We ran r²SCAN+D3(BJ) on C7H8O2Te (space group P-1) and found that its calculated bandgap is 2.20 eV.
When BaCa2Al2Ga2 (space group R-3m) is calculated with SCAN+rVV10, the calculated bandgap is 0.00 eV.
We ran HSE06+D3(BJ) on SnZnSe2 (space group P3m1) and found that its calculated bandgap is 1.02 eV.
We ran HSE06 on MgAuSb (space group F-43m) and found that its calculated bandgap is 0.00 eV.